crystal; symmetry; method; E_f [eV/atom]; experiment
Ti₂Ca₃O₇; Cmc2₁, No. 36; r2SCAN; -3.40; formation enthalpy -3950.5 kJ/mol (298 K)
Ru₂ScSb; Fm3̄m, No. 225; r2SCAN+rVV10; -0.67; -